compound, symmetry, case, theory, remark, result, expt.
orthorhombic PtTa5, Cmmm, -, DFT-PBEsol, -, DOS near EF (about ±0.2 eV) 0.764 states/eV per atom; arithmetic mean of the Voigt and Reuss shear moduli 80.71 GPa; Hill-averaged Young's modulus 216.7 GPa; unscreened plasma energy averaged over polarisation directions 5.261 eV; orientation-averaged ρλ product 9.245 10⁻¹⁶ Ω m²; Voigt-Reuss-Hill Poisson ratio ν_VRH 0.342, -
rock-salt TiN, Fm-3m, +1% equibiaxial strain in (111), DFT-r2SCAN, -, DOS near EF (about ±0.2 eV) 0.417 states/eV per atom; average electron speed at the Fermi level 7.111 10⁵ m/s; strain energy per atom 3.444 meV per atom; average in-plane stress (tensile positive) 5.807 GPa, -
orthorhombic W3Nb, Immm, -, optB86b-vdW, -, DOS near EF (about ±0.2 eV) 0.397 states/eV per atom; average electron speed at the Fermi level 7.764 10⁵ m/s, -
monoclinic Cu3Pt, C2/m, -, DFT-PBEsol, -, DOS near EF (about ±0.2 eV) 0.367 states/eV per atom; average electron speed at the Fermi level 6.645 10⁵ m/s, -
tetragonal PtRuSc2, P4/mmm, "+3% (100) biaxial strain, out-of-plane dimension fixed", DFT-PBEsol, doubtful, DOS near EF (about ±0.2 eV) 0.247 states/eV per atom; average electron speed at the Fermi level 5.105 10⁵ m/s, -
orthorhombic SbO2At, Cmcm, +1% equibiaxial strain in (001), HSE06+D3(BJ), doubtful, DOS near EF (about ±0.2 eV) 0.170 states/eV per atom, -
trigonal NbZrCGe, P-3m1, -, DFT-PBEsol, -, DOS near EF (about ±0.2 eV) 0.369 states/eV per atom; arithmetic mean of the Voigt and Reuss shear moduli 104.3 GPa; Hill-averaged Young's modulus 262.2 GPa; single-crystal elastic constant C11 289.8 GPa; single-crystal elastic constant C12 114.4 GPa; single-crystal elastic constant C13 130.2 GPa, -
trigonal SnIn2Rh2, P-3m1, +1.5% equibiaxial strain in (0001), DFT-HSE06, -, DOS near EF (about ±0.2 eV) 0.354 states/eV per atom; strain energy per atom 6.692 meV per atom; average in-plane stress (tensile positive) 3.620 GPa, -
orthorhombic AlNiHf2, Pmm2, -, DFT (LDA), -, DOS near EF (about ±0.2 eV) 0.938 states/eV per atom; average electron speed at the Fermi level 2.176 10⁵ m/s, -
hexagonal Ti2S, P63/mmc, -, DFT-r2SCAN, -, DOS near EF (about ±0.2 eV) 0.691 states/eV per atom, -
LaZnN, P42/mmc, -, DFT-r2SCAN, -, "DOS near EF (about ±0.2 eV) 0.516 states/eV per atom; unscreened plasma energy averaged over polarisation directions 4.202 eV; ħω_p,ab 4.683 eV; Drude plasma energy ħω_p along the c axis 3.016 eV; orientation-averaged ρλ product 14.82 10⁻¹⁶ Ω m²; product of resistivity and electron mean free path in the ab plane 12.27 10⁻¹⁶ Ω m²", -
hexagonal In2PtIrMg4, P-6m2, -, vdW-DF-cx, -, DOS near EF (about ±0.2 eV) 0.506 states/eV per atom, -
rhombohedral Al4PtSi, R-3m, -, revTPSS, -, DOS near EF (about ±0.2 eV) 0.299 states/eV per atom, -
YAgAu2, P4/mmm, on the lattice of YRhAu2, DFT-PBEsol, -, DOS near EF (about ±0.2 eV) 0.643 states/eV per atom; average electron speed at the Fermi level 5.251 10⁵ m/s, -
hexagonal InNb4C2Se, P-6m2, -, rSCAN, -, DOS near EF (about ±0.2 eV) 0.398 states/eV per atom, -
orthorhombic AgPdScY, Amm2, -, DFT-HSE06, -, DOS near EF (about ±0.2 eV) 0.547 states/eV per atom; average electron speed at the Fermi level 4.605 10⁵ m/s, -
cubic AlMn, Pm-3m, "+2% (111) biaxial strain, out-of-plane dimension fixed", SCAN+rVV10, -, DOS near EF (about ±0.2 eV) 0.512 states/eV per atom; average electron speed at the Fermi level 5.195 10⁵ m/s; spin polarization ratio near the Fermi energy -48.55 %; largest on-site spin moment 3.405 Bohr magnetons; strain energy per atom 13.31 meV per atom; average in-plane stress (tensile positive) 6.931 GPa, "unstrained AlMn (τ, P4/mmm): ordered moment 1.94 μB (for Mn)"
TiV2TaSi4, Pmm2, -, vdW-DF2, -, DOS near EF (about ±0.2 eV) 0.602 states/eV per atom, -
orthorhombic Pt4MoV, Pmmm, -, DFT (LDA), -, DOS near EF (about ±0.2 eV) 0.667 states/eV per atom, -
tetragonal Hg2BrI, P42cm, -, rVV10, -, DOS near EF (about ±0.2 eV) 1.038 states/eV per atom, -
hexagonal Cu3Ta4, P6/mmm, -, LAK, -, DOS near EF (about ±0.2 eV) 0.696 states/eV per atom, -
MoAs, P-6m2, -1% uniaxial strain along [0001], rMS-RPBEl, -, "DOS near EF (about ±0.2 eV) 0.435 states/eV per atom; average electron speed at the Fermi level 5.621 10⁵ m/s; unscreened plasma energy averaged over polarisation directions 5.000 eV; ħω_p,ab 4.762 eV; Drude plasma energy ħω_p along the c axis 5.443 eV; orientation-averaged ρλ product 12.59 10⁻¹⁶ Ω m²", -
hexagonal Zn3Pd2Mg, P6/mmm, -, DFT-HSE06, -, DOS near EF (about ±0.2 eV) 0.306 states/eV per atom, -
TiZnIn2, P4/mmm, -, TPSS, -, DOS near EF (about ±0.2 eV) 0.346 states/eV per atom; average electron speed at the Fermi level 5.824 10⁵ m/s, -
hexagonal Ti2Se, P63/mmc, -, r2SCAN+SOC, -, DOS near EF (about ±0.2 eV) 0.659 states/eV per atom, -
cubic GaIr2Sc, Fm-3m, -1% equibiaxial strain in (110), DFT-r2SCAN, -, DOS near EF (about ±0.2 eV) 0.093 states/eV per atom; strain energy per atom 3.757 meV per atom; average in-plane stress (tensile positive) -4.124 GPa, -
orthorhombic AlGa2Sr2, Immm, -, DFT-HSE06, -, "DOS near EF (about ±0.2 eV) 0.515 states/eV per atom; arithmetic mean of the Voigt and Reuss shear moduli 18.09 GPa; Hill-averaged Young's modulus 46.47 GPa; Voigt-Reuss-Hill Poisson ratio ν_VRH 0.284; polycrystalline longitudinal elastic wave velocity vl 3.875 km/s; speed of sound (shear waves, polycrystal) 2.127 km/s", -
monoclinic Mn2TiCrTa2, C2/m, -, DFT-r2SCAN, doubtful, DOS near EF (about ±0.2 eV) 0.633 states/eV per atom; spin polarization ratio near the Fermi energy 36.55 %; largest on-site spin moment 2.332 Bohr magnetons, -
CuPO2, I-42d, on the lattice of CuBO2, DFT-HSE06, -, DOS near EF (about ±0.2 eV) 0.282 states/eV per atom, -
monoclinic MoVGe4, C2/m, -, HISS, -, DOS near EF (about ±0.2 eV) 0.284 states/eV per atom, -
trigonal NbTiP2, P-3m1, -, MS2, -, DOS near EF (about ±0.2 eV) 0.737 states/eV per atom; average electron speed at the Fermi level 3.095 10⁵ m/s, -
tetragonal Zn3Zr4Ti, P4/mmm, -, DFT (LDA), -, DOS near EF (about ±0.2 eV) 0.766 states/eV per atom, -